Simulation summary

formula & space group & system & theory & result \\
\hline
stannite CdCu₂GeSe₄ & #121 & -4.5% biaxial strain in the (100) plane, other dimensions held & HSE06 & mean distance to the nearest neighbour 2.372 Å; shortest distance from Cd to its first shell of neighbours 2.598 Å; longest distance from Cd to its first shell of neighbours 2.598 Å \\
LiHfPtGa & F-43m & - & r2SCAN & hole mass (harmonic mean over directions) 0.565 m_e; median energy of the optical transitions 3.611 eV \\